Calculated properties

[r²SCAN] Ba4La3Ge13 in Cmcm, #63: computed band-gap energy = 0.00 eV
[HSE] Cs3ErAs2 in Pccm, #49 (remark: 4f levels left out): computed band-gap energy = 1.17 eV